Experiment gives AlAsO4 (P3121) a formation enthalpy of -1431.1 kJ/mol, or -2.4721 eV/atom (298.15 K). DFT (r2SCAN) gives aluminium arsenate (No. 109) a formation energy from the elements of -2.15 eV/atom.

r²SCAN+U gives Gd₈O₂₄V₇ (No. 2) (remark: the magnetic order is undecided) a total magnetic moment per atom of 1.15 μB/atom.

an optimally tuned hybrid with spin-orbit coupling predicts that Cs₂F₅OSb (No. 8) has a calculated energy band gap of 6.86 eV.

TASK gives Ba₃MgO₄ (No. 167) an excess of the minimum direct energy gap over Eg (DFT, TASK functional) of 0.00 eV.